Calculated properties

According to DFT-r2SCAN, ordered Mg0.25Cd0.5Hg0.25S (Pm) (under uniaxial strain of +2.4% in the [001] direction, other dimensions fixed) has a static dielectric constant κ of 11.
According to PET-OMAD-S (machine-learned potential), SbTiZn2 (P4/mmm) has a lowest ω_opt(Γ) (< 0 if imaginary) of 80.08 1/cm.